Computed values

LDA run on ordered Mg0.25Zn0.75Se in P-43m finished: heat of formation = -0.7 eV per atom